First-principles data

r²SCAN+rVV10 gives C2/m CuAl(11-2) on R-3m RbErS2(10-14) a shortest distance across the interface of 2.30 Å and an interface dipole (ID) of 1.63 eV.